At the DFT-PBEsol level, MoSi2-type Au2Al (I4/mmm, No. 139) (at 4 GPa) (remark: without LO-TO splitting) shows a highest zone-center phonon frequency of 216 cm⁻¹.
At the DFT-PBEsol level, BiPd (Cmc2_1, No. 36) (+1.6% biaxial strain in the (100) plane, other dimensions held) shows a mean distance to the nearest neighbour of 2.866 Å, a shortest distance from Bi to its first shell of neighbours of 2.864 Å and a longest distance from Bi to its first shell of neighbours of 3.359 Å.